First-principles data

Compound, Space group, Method, Density of states within about 0.4 eV of the Fermi level [states/eV per atom]
hexagonal Ba3In5, P63/mmc, HISS, 0.401
trigonal Hf2NiCu3Ga2, P3m1, r2SCAN+rVV10, 0.405